DFT results

When Au2K10As3P (space group P3m1) is calculated with DFT (PBEsol), the enthalpy of mixing ΔH_mix from the P63/mmc end members K5AuAs2 and K5AuP2 is 0.014 meV atom⁻¹.